{"compound": "Zr2Pd2Ag2InAl", "space_group": "P-4m2", "system": "Pb substituting for In, 1 in 4", "method": "DFT-HSE06", "electronic density of states near the Fermi level (within about 0.4 eV) [states/eV per atom]": 0.289}
{"compound": "ScHfZr6", "space_group": "Amm2", "system": "neutral Zr-on-Sc antisite, 32-atom cell", "method": "DFT-PBEsol", "electronic density of states near the Fermi level (within about 0.4 eV) [states/eV per atom]": 1.016}
{"compound": "tetragonal MgVGe", "space_group": "P4/nmm, no. 129", "method": "MACE-MPA-0 (machine-learned potential)", "G_VRH [GPa]": 28.91, "E_VRH [GPa]": 76.99, "C11 [GPa]": 93.30, "C12 [GPa]": 79.63, "C13 [GPa]": 46.35, "C33 [GPa]": 156.0}
{"compound": "InGa3AlP5", "space_group": "Cm", "method": "DFT (LDA)", "remark": "doubtful: it includes the strain energy of another functional's geometry", "E_form [eV atom⁻¹]": -0.41}
{"compound": "monoclinic ordered PbS0.4Te0.6", "space_group": "C2/m, no. 12", "system": "selenium-on-tellurium substitution (SeTe) (site 1 of 2), 1 out of 9", "method": "WC", "computed maximum gap around the Fermi energy [eV]": 0.461, "computed energy of the lowest unoccupied state relative to the highest occupied state [eV]": 0.461}
{"compound": "Li2CaBr4", "space_group": "C2/m", "system": "(110) surface, 4.0 Å film", "method": "DFT-HSE06", "computed lowest direct band-gap energy E_dir [eV]": 5.442}
{"compound": "monoclinic Cs3La3TeS5", "space_group": "Cm, no. 8", "method": "DFT-HSE06", "ρ [g cm⁻³]": 4.428, "average nearest-neighbor distance [angstrom]": 3.059, "unit-cell edge length a [angstrom]": 7.625, "b-axis length [angstrom]": 13.20, "c [angstrom]": 8.611, "lattice angle β of the conventional cell [°]": 107.3}
{"compound": "monoclinic In7As2Sb5", "space_group": "C2/m, no. 12", "system": "neutral missing antimony atom (VSb) (site 2 of 3), 42-atom supercell", "method": "DFT-r2SCAN", "average nearest-neighbor outward relaxation at the defect site [angstrom]": 0.138, "displacement d_max of the most displaced host atom [angstrom]": 0.168}